DFT results

r2SCAN run on AlPd₅Si (P4/mmm) finished: mean Pd Bader volume = 17.3 Å³, mean Al Bader volume = 7.5 Å³, mean Si Bader volume = 9.9 Å³